[r²SCAN+rVV10] Au2Cl13 [No. 2]: magnetic polarization J = 0.030 T, spin polarization of the density of states at the Fermi level = -75 %
[DFT (r2SCAN)] Nb2MoCr [No. 74]: magnetic polarization J = 0.088 T, spin polarization of the density of states at the Fermi level = -28 %